First-principles data

At the HSE06 level, MgTeO4 in P21/c shows a formation energy of -1.62 eV/atom. According to r²SCAN, SnB4O7 in Pmn21 has a formation energy of -2.37 eV/atom. At the r2SCAN+U level, NiMnP₂O₇ in C2, #5 shows a formation energy of -2.28 eV/atom. At the r2SCAN+U level, LiTiVO₄ in P4₃, #78 shows a formation energy of -2.85 eV/atom. According to r²SCAN, Ca₂RhIrO₆ in P2₁/c, #14 has a formation energy of -1.90 eV/atom. At the PBEsol level, VCr2C2 in Cmcm shows a formation energy of -0.28 eV/atom. According to r2SCAN+rVV10, Sr₆Bi₃O₂ in I4/mmm, #139 has a formation energy of -1.78 eV/atom. According to r²SCAN, La₃P₂Se in P3̄m1, #164 has a formation energy of -2.04 eV/atom. At the r2SCAN+rVV10 level, Ag₂HgGeTe₄ in I4̄, #82 shows a formation energy of -0.09 eV/atom. At the r2SCAN+rVV10 level, Ti₂CN in R3̄m, #166 shows a formation energy of -1.55 eV/atom. At the r²SCAN level, BaRh in Cmcm, #63 shows a formation energy of -0.22 eV/atom. At the r2SCAN+D4 level, 1T-NiTe2 in P-3m1 shows a formation energy of -0.24 eV/atom. Experimentally, it has a formation enthalpy of -21 kcal/mol (298 K). According to r2SCAN+rVV10, Sr4CoNbO8 in Cmmm has a formation energy of -2.92 eV/atom. At the r²SCAN level, Gd₃BiMo₆O₂₄ in P1, #1 shows a formation energy of -2.50 eV/atom. At the PBEsol level, SrZn3Ga in I4mm shows a formation energy of -0.29 eV/atom. At the r2SCAN+rVV10 level, CsAuTe2Se in C2/c shows a formation energy of -0.51 eV/atom. At the r2SCAN+rVV10 level, CrTi₃Te₈ in R3̄m, #166 shows a formation energy of -0.70 eV/atom. According to HSEsol, CuZn₇Sn₈As₁₆ in I4̄, #82 has a formation energy of -0.21 eV/atom. At the r2SCANh level, LiTlZnS₂ in I4̄m2, #119 shows a formation energy of -0.97 eV/atom. According to r2SCAN+rVV10, Hf₅Si₃ in P6₃/mcm, #193 has a formation energy of -0.81 eV/atom. In the lab, Hf5Si3 (P63/mcm) shows a formation enthalpy of -559 kJ/mol (298 K). According to r²SCAN, Co3Ga2 in P4/mmm has a formation energy of -0.13 eV/atom. At the r²SCAN level, calcium tungstate in P2/c, #13 shows a formation energy of -2.85 eV/atom. As measured, CaWO4 (I41/a) has a formation enthalpy of -392.5 kcal/mol (298 K). At the HSE06 level, NaGeSbO₅ in C2/c, #15 shows a formation energy of -1.68 eV/atom. According to r²SCAN, FeCoPd₆ in P4/mmm, #123 has a formation energy of -0.07 eV/atom. At the r²SCAN level, Sc₄NiAl in F4̄3m, #216 shows a formation energy of -0.37 eV/atom. At the LDA level, ZrNb₅C₄ in C2/m, #12 shows a formation energy of -0.60 eV/atom. At the r2SCAN+rVV10 level, Cs₈CoAu₈I₁₆Br₇ in P1, #1 shows a formation energy of -0.83 eV/atom. At the r²SCAN level, ZrTi2N4 in Pnma shows a formation energy of -1.69 eV/atom. According to r²SCAN, Y₄ThPd₁₅ in P4/mmm, #123 has a formation energy of -0.91 eV/atom. According to r2SCAN+rVV10, ScZr₃ in P6₃/mmc, #194 (spin polarisation off) has a formation energy of -0.01 eV/atom. According to r²SCAN, cubic ZrPt₃ has a formation energy of -1.11 eV/atom. Experiment gives ZrPt3 (P63/mmc) a formation enthalpy of -552 kJ/mol (298 K). At the LDA level, SrLa₂Cu₆ in P6/mmm, #191 shows a formation energy of -0.10 eV/atom.